First-principles data

r²SCAN predicts that In3Ga8Al3 (Immm) has an elastic tensor component C11 of 80.1 GPa, an elastic tensor component C12 of 48.5 GPa, an elastic tensor component C13 of 44.9 GPa, an elastic tensor component C22 of 75.1 GPa, an elastic tensor component C23 of 48.8 GPa and an elastic tensor component C33 of 73.1 GPa.
r²SCAN predicts that Ta2MoRh (Fm-3m) has a plasma frequency ωp of 5.28 eV, a root mean square (RMS) electron velocity on the Fermi surface of 4.59 ×10⁵ m/s and an electrical resistivity times electron MFP of 8.53 ×10⁻¹⁶ Ω m².
r²SCAN predicts that V6CrAl2 (P-3m1) has a partial DOS of V 3d states at EF per eV and V atom of 0.93, a partial DOS of Cr 3d states at EF per eV and Cr atom of 0.62 and a partial DOS of Al 3p states at EF per eV and Al atom of 0.25.
r²SCAN+rVV10 gives CsFeTiSe3 (P2_1/m) a local magnetic moment on Fe of 3.19 Bohr magnetons and a local magnetic moment on Ti of -0.55 Bohr magnetons.
r²SCAN+rVV10 predicts that Pu4AsBr5 (C2/m) has a ΔEf of -1.64 eV atom⁻¹.
r²SCAN gives HfZrSi (P-62m) a density of states at the Fermi level with spin-orbit coupling of 0.42 per eV per atom and a cohesive energy per atom with spin-orbit coupling (SOC) of 6.21 eV atom⁻¹.
r²SCAN gives HfZr2InN (P4/mmm) a ΔEf of -0.93 eV atom⁻¹.
HSE06 predicts that RbCoPu2S4 (Cmcm) has a calculated energy gap of 0.70 eV.
r²SCAN predicts that YCoAl2 (Cmcm) has an elastic tensor component C11 of 175 GPa, an elastic tensor component C12 of 64.7 GPa, an elastic tensor component C13 of 85.4 GPa, an elastic tensor component C22 of 117 GPa, an elastic tensor component C23 of 62.0 GPa and an elastic tensor component C33 of 167 GPa.
r²SCAN predicts that GeP4 (P2_1/c) has an average Bader volume of Ge of 17.9 Å3 and an average Bader volume of P of 20.2 Å3.
r²SCAN gives ScIrPdZn (F-43m) a plasma frequency ωp of 4.16 eV, a root mean square (RMS) electron velocity on the Fermi surface of 6.34 ×10⁵ m/s and an electrical resistivity times electron MFP of 18.9 ×10⁻¹⁶ Ω m².
r²SCAN gives Hf6NiBi2 (P-62m) a calculated energy gap of 0.00 eV.